DFT results

compound  space group  case  theory  site-projected magnetic moment of the outermost Ru atoms [μ_B]
hexagonal strontium ruthenium oxide SrRu₂O₆  No. 193  (101̄0)-oriented surface, outermost layer half a plane of SrO₂, subsurface Ru  r²SCAN  1.16